First-principles data

formula  space group  case  theory  result
monoclinic ordered Zr₀.₅Ti₀.₅Si  P2₁/m  -  optB86b-vdW  electronic DOS in a window of about ±0.2 eV centered on the Fermi energy 0.292 states/eV per atom
monoclinic MoP₂ (molybdenum diphosphide)  C2/m  (100)-oriented surface, 14.7-Å-thick slab  LDA  electronic DOS in a window of about ±0.2 eV centered on the Fermi energy 0.344 states/eV per atom
TaNb2N3  Amm2  (010) surface, 4.4 Å film  rev-vdW-DF2  electronic DOS in a window of about ±0.2 eV centered on the Fermi energy 0.974 states/eV per atom
NaCl-type holmium monosulfide  -  -  PBE  electronic DOS in a window of about ±0.2 eV centered on the Fermi energy 2.456 states/eV per atom; Fermi velocity averaged over the Fermi surface 0.978 10⁵ m/s; spin polarization near the Fermi level -90.28 %; highest spin moment of any atom 3.424 μ_B